LAK on r²SCAN geometries predicts that a Zn atom (neighbours O at 1.86, 1.90 and 2.00 Å; nearest metal Ga at 3.03 Å; 2.63 Å from the defect) at interstitial H (charge +1; as a hydroxyl; nearest metals Zn at 2.4 Å, Zn at 2.6 Å, In at 2.7 Å, Ga at 3.0 Å and In at 3.0 Å) in amorphous InGaZnO4 (cooled at 270 K/ps) (remark: such values missed their lab check; a learned potential made the glass; includes a lasting rearrangement of the glass) has a ⁶⁷Zn NQCC (C_Q) of 48.3 MHz and an EFG tensor asymmetry of 0.56.